DFT results

Formula  System  Theory  Remark  Electric quadrupole coupling constant C_Q of the O-17 nucleus [MHz]
gallium zinc oxide (amorphous, 1 Ga per 2 Zn)  O atom (bonded to 3 Ga and 1 Zn; 2.81 Å from the defect) at an O vacancy holding one H (charge +1; as H on metal; the missing O was bonded to 2 Ga and 1 Zn; nearest metals Ga at 1.8 Å, Zn at 1.9 Å, Zn at 2.5 Å, Ga at 3.2 Å and Zn at 3.6 Å)  HSE06 on r2SCAN geometries  such values missed their lab check; a learned potential made the glass; includes a lasting rearrangement of the glass  1.85
amorphous InGaZnO4 of low density (5.24 g/cm³)  O atom (bonded to 2 Ga and 1 Zn; 2.64 Å from the defect) at interstitial H (charge -1; as a hydroxyl; nearest metals Zn at 2.5 Å, Ga at 2.7 Å, In at 2.9 Å, Ga at 3.3 Å and Ga at 3.6 Å)  LAK on r2SCAN geometries  such values missed their lab check; a learned potential made the glass; metals trap two of the electrons, and in HSE06 such forms are almost never as stable as charge +1; includes a lasting rearrangement of the glass  3.48
amorphous multicomponent oxide with In, Ga and Zn cations in a mole ratio of 2:1:1  O atom (bonded to 2 In and 2 Zn; 3.80 Å from the defect) at an O vacancy (charge +2; the missing O was bonded to 2 Ga and 1 Zn; nearest metals Zn at 2.0 Å, Ga at 2.2 Å, Ga at 2.3 Å, Ga at 2.5 Å and Ga at 3.3 Å)  HSE06 on r2SCAN geometries  such values missed their lab check; a learned potential made the glass  -0.97
indium zinc oxide (amorphous, 1 In per 1 Zn)  O atom (bonded to 2 In and 2 Zn at 1.93 to 2.14 Å), non-defective cell, melt-quench realization 2  LAK on r2SCAN geometries  such values missed their lab check; a learned potential made the glass  -1.69